First-principles data

According to HSE06 hybrid DFT, a vacant aluminum site neighboring a hafnium dopant on an aluminum site in w-AlN (charge +1, spin 3/2, about Cs symmetry, nucleus: Al with 4 N at 1.87 to 1.88 Å, 1.88 Å from the atom with the most spin, mean of 2 alike) (remark: the ground state is unsure) has a ²⁷Al CQ of 2.97 MHz, a η of 0.78, a local spin population from Voronoi analysis of 0.000 electrons, a local s-channel spin population (PAW-sphere projection) of -0.003 electrons, a PAW-sphere p spin population of the atom of -0.005 electrons and a d-orbital spin population in the atom's PAW sphere of 0.004 electrons.
At the r²SCAN+rVV10 level, the etch step (*Ge)SiH3 + HF(g) + H2O(g) → *GeH + H2O(g) + SiH3F(g) (HF breaking the last Si-Ge back bond, with H2O as the proton's relay) on Ge(111) with a monolayer of H (one on each outermost Ge atom) (1.25 nm² slab model) shows a vibrational zero-point correction to ΔE‡ with respect to the pre-reaction adsorption complex of 0.03 eV, a ZPE correction to ETS (referenced to the separated reactants) of 0.19 eV, a ΔE_ZPE (coadsorption of both molecules, before reaction) of 0.16 eV and a change in zero-point energy from isolated reactants to isolated products of 0.02 eV.
According to r²SCAN+rVV10//rev-vdW-DF2, the reaction Ir(C2H4)2(Cp)* → Ir(C2H4)(Cp)* + C2H4* on Ir(211) precovered with 7.7 O per nm² (lateral cell area: 1.82 nm²) (remark: the same calculation in rev-vdW-DF2 missed its lab check on clean surfaces' barriers) has an energy barrier for the surface reaction from the adsorbed initial state of 0.87 eV and a transition-state level on the energy profile, with the gas-phase reactant as zero of -1.45 eV.
According to DFT (PBEsol), a substitutional rhodium dopant in body-centered cubic Nb (remark: this method makes the host too soft in shear; this method missed its lab check) has a strain derivative of the formation energy under tensile biaxial strain in the (110) plane of 29 meV/% and a strain coefficient of the formation energy for uniaxial stress along [100], tension positive of 18 meV/%.